With r²SCAN, we obtain for Ca on Al's site next to interstitial H in α-Al2O3 [R-3c] (charge 0, C1 symmetry, local vibrational mode: the 2nd highest of 2, a bend or wag of H across its bond to O) a harmonic frequency of 1202 cm^-1.